Calculations on Ge2 Li1 O6 Y1 (C2/c, No. 15) with DFT-r2SCAN yield a m*_DOS (electrons) of 0.47 m_e, an effective DOS Nc (T = 300 K) of 8.1e+18 per cm³, an energy separation between the two lowest conduction bands of 1.62 eV, a mh* of 4.1 m_e, a hole density-of-states effective mass of 4.7 m_e and a 300 K effective density of valence-band states NV of 2.5e+20 per cm³.